Computed values

compound	space group	method	volume [Å³ per atom]
NiFeLa	#74	DFT (r2SCAN)	17.4
MoRh4	I4/m	DFT (r2SCAN)	14.0
Bi₈PdBa₄	#25	r2SCAN+rVV10	34.8
Sn₂GaSc	#123	DFT (r2SCAN)	22.0